Computed values

Task: estimate the EAM (force field) result for ordered Zr0.5Ti0.5Cu (P4mm, tetragonal).
Answer: lowest Γ-point phonon frequency excluding acoustic modes (imaginary reported as negative) 42.49 cm⁻¹

Q: What does PET-MAD-S 1.6 (machine-learned potential) give for ordered Sn0.125Si0.875 (I-42m, tetragonal) (fixed GeSi7 cell)?
A: The C44 is 61.92 GPa, the ν (Hill average) is 0.294, the longitudinal wave speed c_L in a polycrystal is 7.250 km s⁻¹, the v_t (polycrystal) is 3.918 km s⁻¹ and the Debye temperature derived from elastic moduli is 476.0 K.